Calculated properties

Formula & Symmetry & Theory & Lattice constant a [Å] & Lattice constant c [Å] & Density [g/cm³] & Mean distance to the nearest neighbour [Å] & Mean distance from Se to its 9 nearest neighbours [Å] \\
\hline
ordered NaAgSe0.5Te0.5 & P4mm & GGA-PBEsol & 4.344 & 7.310 & 5.636 & 2.882 & 2.954 \\